First-principles data

According to HSE06 hybrid DFT, a complex of a nitrogen-on-oxygen substitution and an yttrium-on-titanium substitution in anatase titania (I4₁/amd, tetragonal) (ground-state configuration in each charge state) (remark: the pair may not be bound; the supercell may bias an open shell's anisotropy; its two charges lie on unlike sites or axes; not checked against measurements) has a (+1/-2) charge transition level above the VBM at -1.5% hydrostatic volume change of 2.441 eV, an ε(+1/-2) − E_VBM at -2% biaxial (001) strain of 2.555 eV and a CTL (+1/-2) from the valence band edge at -1% strain, [100] uniaxial loading, most favourable orientation of 2.477 eV.

At the DD-r²SCAN level, a chromium-on-aluminum substitution in w-aluminum nitride (spin state with total moment 4 μB for defect charge -1 and 5 μB for defect charge -2) (remark: such barriers missed their lab check, and real ones can be far lower) shows an Eb,n (classical, CC diagram, q = -1 before capture) of 0.02 eV and a Marcus activation energy for electron capture by the defect in charge state -1 of 0.01 eV.

At the TASK on r²SCAN geometries level, Ti-substituted ZnO (P63mc, Zn-site dopant fraction 1.39%, dopant density 5.9×10²⁰ cm⁻³) (periodic neutral impurities, r2SCAN lattice of the undoped host, spin-orbit coupling neglected) (remark: the same calculation in HSE06 missed its lab check) shows a theoretical Δ(EC − EV) of the pristine host with the same density n of jellium-compensated electrons of -0.061 eV, an optical bandgap increase of the undoped host with as many excess electrons in a homogeneous neutralizing background of 1.230 eV, a m*_opt (undoped host + jellium, same electron concentration) of 0.458 m0 and an unscreened ħω_p (undoped host, same electron count, jellium background) of 1.88 eV.

According to DD-r²SCAN, Hg on Ge's site in diamond-cubic Ge (Fd-3m) (in its lowest form at each charge) (remark: the spin is unsure) has a P_min (q = 0), lowest principal value of the elastic dipole tensor Pij (P > 0 for expansion) of 2.1 eV, a middle principal value of the elastic dipole tensor Pij at q = 0 (positive = expands the crystal) of 2.1 eV and a maximum eigenvalue of the elastic dipole tensor Pij for q = 0 (positive = expansive) of 9.9 eV.

According to HSE06 + one-dimensional multiphonon theory, a complex of a scandium-on-hafnium substitution and an interstitial copper atom in monoclinic hafnia (P2₁/c, monoclinic) (spin state with total moment 1 μB for defect charge -1 and 0 μB for defect charge -2) (remark: one charge is never the lowest (negative U); such values missed their lab check badly, and real capture can be far faster) has a direct multiphonon-emission cross section for conduction-band electron capture at 300 K, q = -1 of 2.1e-16 cm², a direct multiphonon-emission cross section for conduction-band electron capture at 150 K, q = -1 of 6e-17 cm², a direct multiphonon-emission cross section for conduction-band electron capture at 450 K, q = -1 of 3.3e-16 cm², a nonradiative electron capture coefficient at 300 K, direct multiphonon emission, for a center initially in charge state -1 of 1.9e-09 cm³/s and an Eσ for electron capture near 300 K, initial charge state q = -1 of 0.04 eV.

According to HSE06 hybrid DFT, a Hf atom (bonded to 5 O at 1.94 to 2.16 Å; 2.3 Å from the defect's centre; 1.1 Å into the orthorhombic Hf0.5Zr0.5O2 from the interface) at an O vacancy (charge 0; 0.6 Å into the amorphous SiO2 from the interface) in a stack of layer of (100)-oriented o-Hf₀.₅Zr₀.₅O₂ with an amorphous SiO₂ underlayer (remark: one small model of the interface; the alloy is an ordered stand-in; includes a wider rearrangement of the stack) has an IAO atomic charge of hafnium in the electronic ground state of 1.60 e.

At the rev-vdW-DF2//r²SCAN+rVV10 level, the reaction O-H* + SiMe3(NHSiMe3) + MeNH2 → O-SiMe3* + SiMe3(NH2) + MeNH2 (first ligand exchange) on α-cristobalite SiO2(101) with 4.9 single silanols per nm² (1.63 nm² cell) (remark: not checked against measurements) shows a co-adsorption energy, both molecules, before reaction (negative = bound) of -1.71 eV, a reaction energy after byproduct desorption, relative to the separated reactants of -0.66 eV and an E(separated products) − E(separated reactants) at the best site found of -0.78 eV.

At the r2SCAN meta-GGA level, a complex of a beryllium-on-gallium substitution and an interstitial fluorine atom in wurtzite gallium(III) nitride (charge -1, Cs symmetry, atom: the defect's F, with 1 Be, 3 N and 4 Ga as neighbours) shows an Einstein frequency along the stiffest axis (all other atoms fixed) of 556 cm-1, a ν̃_E (intermediate-stiffness axis, all other atoms fixed) of 298 cm-1 and a ν̃_E (softest axis, all other atoms fixed) of 275 cm-1.

At the HSE06 hybrid DFT level, interstitial H close to the a-SiO₂/(010)-oriented β-Ga₂O₃ interface (3.4 Å into the amorphous SiO2 from interface 1, bonded to 1 O at charge +1, bonded to 1 Si at charge -1, Fermi level at the VBM of β-Ga2O3, against H2 molecules) (remark: one site in one model; its depth differs with its charge; not checked against measurements) shows a formation energy, charge state +1 of -3.59 eV and a formation energy, charge state -1 of 4.93 eV.

At the RPBE on r²SCAN geometries level, Hf_i in amorphous Ru₃₇Ta₃₇N₂₆ (initially placed in the largest voids and relaxed, averaged over sites) (remark: the same calculation in r2SCAN missed its lab check; a learned potential made the glass; other atoms move most in some hops; single hops understate the barrier to diffusion) shows a lowest hopping barrier (single jump) of 1.94 eV and a dissolution energy at the saddle point of the lowest-barrier hop, relative to bulk Hf of 1.26 eV.

At the rev-vdW-DF2 level, HMe-amd adsorbed on Ni/Si-terminated NiSi(010) (axes b < a < c) (HMe-amd: N,N'-dimethylacetamidine) (remark: this method missed its lab check on binding energies) shows a harmonic-oscillator adsorption free energy at 10 Pa, 200 °C of -0.76 eV, a harmonic-oscillator adsorption free energy at 10 Pa, 300 °C of -0.43 eV and a harmonic-oscillator adsorption free energy at 10 Pa, 400 °C of -0.12 eV.

At the PBEsol ΔSCF on r²SCAN geometries level, a complex of a molybdenum-on-indium substitution and a zinc-on-indium substitution in bixbyite indium(III) oxide (charge +2, on the In site with 6 O at 2.13 to 2.23 Å, atom: Zn with 4 O at 1.96 to 2.14 Å, part of the defect) (remark: such values missed their lab check, which had only other elements) shows a Zn 2p BE shift referenced to the zinc-on-indium defect with charge -1 of 1.34 eV.

At the r²SCAN on r²SCAN+rVV10 geometries level, a surface O atom (bonded to H and 2 La, and to Al of the adsorbate; donating an H bond to O; 0.1 Å above the adsorbate-free surface's top heavy atom) beside the adsorbed product of the step O-AlMe2* + H2O → O-AlMe(OH)* + CH4 (earlier: AlMe3 monomer binds at O-H and loses Me as CH4) on La₂O₃(0001) (hexagonal, hydroxylated, 10.0 OH/nm²) (adsorbed at a surface density of 0.83 × 10¹⁴ per cm²) (remark: one of several forms of this termination; the surface is metastable, as it has a lower form; the product may have lower forms) shows an atoms-in-molecules (AIM) charge on O in the ground state of -1.49 e.

According to r²SCAN+rVV10, the reaction Si-CH3 + HBr → Si-Br + CH4 of one molecule with one Si-CH3 bond in a-SiC:H with 42 at.% H (modeled as Si₄₀C₄₄H₆₀) (at one 1.89 Å bond picked as typical, with the attacked Si bonded to 3 C and 1 Si, and the leaving C to 3 H and 1 Si at angles of 107°, 107° and 119° to the bond) (remark: barely checked against measurements; the glass is a bond-switching model; probably about 0.2 eV too low, to judge by coupled cluster on molecules; the highest of 2 saddles) has a reaction barrier measured from the free molecule and the empty glass of 1.39 eV and an energy barrier relative to the most stable pre-reaction complex at the bond of 1.95 eV.

According to r2SCAN meta-GGA, the 12 Zn atoms in non-crystalline In-Zn oxide of metal composition In:Zn = 5:1 (defect-free, melt-quenched sample 5) (remark: not checked against measurements; a learned potential made the glass) has a standard deviation of the initial-state Zn 1s core-level shift across atoms of 0.25 eV, a minimum initial-state ΔBE(Zn 1s) referenced to the average BE of -0.31 eV and a maximum ΔEB(Zn 1s) (initial-state, relative to the atoms' mean) of 0.44 eV.

At the PBEsol ΔSCF on r²SCAN+rVV10 geometries level, an S atom (bonded to C, and to Al of the surface) of intact adsorbed COS on bare α-Al2O3(0001) (coverage 0.73 per nm²) (remark: its lab check passed, but had no case like this) shows a S 2p3/2 BE (vs. E_vac of the adsorbate-free surface, one-point calibration to experiment) of 168.15 eV.